When Ba3ZnO [Pm-3m, cubic] is calculated with r²SCAN+rVV10, the unscreened plasma frequency is 1.85 eV, the root-mean-square Fermi velocity is 2.94 ×10⁵ m/s and the ρ_0 × λ is 46.4 ×10⁻¹⁶ Ω m².

We ran r²SCAN on La3Au4Ga2 [C2/m, monoclinic] and found that its real part of the relative permittivity at 633 nm is -7.1 and its absorptive part ε_2 of the complex permittivity for 633 nm light is 15.